Simulation summary

Task: estimate the r²SCAN result for Co2Fe3Mn3Zr4(113) (Amm2).
Answer: E_surf 2.29 J m⁻²

Task: estimate the r2SCAN+U result for NiH3F6 (P-1) (remark: the magnetic order is undecided).
Answer: largest atomic magnetic moment 0.91 μ_B, magnetization 0.00 T and E(lowest non-FM order) − E(FM) 0.0 meV per magnetic atom